Simulation summary

low-density amorphous InGaZnO$_{4}$ (5.24 g/cm³), Zn atom (bonded to 5 O; to 4 O without the defect; 3.89 Å from the defect) at interstitial H (charge -1; as a hydroxyl; nearest metals In at 2.6 Å, Zn at 2.6 Å, Ga at 3.0 Å, Ga at 3.0 Å and Ga at 3.1 Å) | LAK on r2SCAN geometries (remark: such values missed their lab check; a learned potential made the glass; metals trap two of the electrons, and in HSE06 such forms are almost never as stable as charge +1; the sign means little, as η is near 1) | ⁶⁷Zn NQCC (C_Q) -22.4 MHz